Computed values

Task: estimate the DFT (r2SCAN) result for orthorhombic CuSi₂Y (Cmcm).
Answer: net magnetization 0.00 μB/atom

Q: What does hybrid DFT (HSE06) give for tetragonal ordered BeTe₀.₅Se₀.₅ (I4̄2d)?
A: The calculated minimum direct band gap is 2.93 eV and the bandgap calculated with spin–orbit coupling (SOC) is 2.72 eV.

Q: What does DFT (r2SCAN) give for monoclinic Dy₃Sc₂Te₇ (C2/m)?
A: The ρ is 6.73 g/cm³, the decomposition energy (negative if stable) is 53 meV/atom and the DOS at E_F is 0.25 per eV per atom.

Q: What does DFT (r2SCAN) give for tetragonal Cu₄Te₃Tl (P4/mmm)?
A: The ρ is 7.66 g/cm³, the decomposition energy (negative if stable) is 37 meV/atom, the cohesive energy (E_coh) is 3.17 eV/atom and the DOS at E_F is 0.27 per eV per atom.

Task: estimate the r²SCAN+U result for triclinic O₈Ti₄V (P1).
Answer: calculated minimum direct band gap 0.77 eV

Task: estimate the hybrid DFT (HSE06) result for irarsite (AsIrS) (P2₁3).
Answer: calculated E_g 2.46 eV

Task: estimate the r²SCAN+U result for tetragonal CeLi₂MnO₄ (I4̄m2).
Answer: shear modulus μ 49 GPa and Young's modulus 125 GPa

Q: What does hybrid DFT (HSE06) give for orthorhombic ordered Mg₀.₇₅Cd₀.₂₅S (Cmmm)?
A: The calculated E_g is 2.68 eV.